DFT results

At the HSE level, NaNbS<sub>2</sub> [P6<sub>3</sub>/mmc] shows a calculated E<sub>g</sub>^dir of 1.72 eV.